| formula | space group | system | theory | remark | result | lab value |
|---|---|---|---|---|---|---|
| Rh₂FeGe | - | (100)-oriented film, about 8 Å thick (on the ordered crystal's own axes), with Ru for the outermost Fe | HSE06 | doubtful | E_vac − EF 4.64 eV | - |
| AlY₂Mg | P4/mmm | Al-site Ga, 1 in 8 | HSE03 | - | D(E) averaged from about 0.4 eV below to about 0.4 eV above EF 0.603 states/eV per atom | - |
| Cu₃Ni₂Ru₂ | R3m | Ru-site Ag (next to 6 Cu and 6 Ru), 25% Ag | optB86b-vdW | - | D(E) averaged from about 0.4 eV below to about 0.4 eV above EF 0.964 states/eV per atom | - |
| Zn₂HfSc | Fm3̄m | (110) surface, 9.3 Å film | HSE06 | doubtful: it includes the strain energy of another functional's geometry | E_surf 1.65 J/m2 | - |
| Pt₂CaSrSiGe₅ | Amm2 | - | r²SCAN | - | volume 19.8 Å³ per atom | - |
| InPd₂BaGe | P4/nmm | (100) surface, 9.0 Å film | PET-OMAD-S (machine-learned potential) | - | E_surf 0.73 J/m2 | - |
| rock-salt strontium monoxide | - | - | mBEEF | - | calculated maximum gap around the Fermi energy 4.033 eV; calculated HOMO-LUMO gap 4.033 eV | band gap = 5.77 eV |
| Zn₂NiSr₂P₃ | P6₃/mmc | Sr-site Ba, 1 in 12 | MACE-MPA-0 (machine-learned potential) | - | substitution energy 0.37 eV | - |
| Pd₂Rb₃CsH₄ | Amm2 | - | MACE-MPA-0 (machine-learned potential) | - | maximum zone-centre phonon frequency ω_max of the modelled cell 1689 1/cm; enthalpy of mixing ΔH_mix from the I4/mmm end members Cs₂PdH₂ and Rb₂PdH₂ 4.677 meV atom⁻¹ | - |
| B1 cadmium monoxide | - | (001) surface, 21.2 Å film | HSE06 | doubtful: this k-mesh is coarse for a metal | CBM depth below vacuum 4.62 eV | - |
| TlSnCl3 | R3c | Ga substituting for Sn, 1 in 6 | LDA | doubtful: the moment doesn't fit the electron count, so bands are partly filled on this k-mesh | net μ_spin per cell 0.556 μB; maximum local spin moment 0.230 μB | - |
| Zn₆NiIrBa₂ | R3̄m | (112̄0) surface, 9.9 Å film | r²SCAN | - | E_surf 0.98 J/m2 | - |